MVS run on Ca5RhPd4 in P4/mmm, (110) surface, 7.4 Å film finished: workfunction = 3.3 eV
DFT-PBEsol run on Y₂CoNi₃As₄ in C222, orthorhombic, Sn on the As site (site 3 of 3), on 1 of 12 sublattice sites (remark: doubtful: it relaxed to a cell whose proportions differ from the given one's by over 8%) finished: substitution energy = 0.9 eV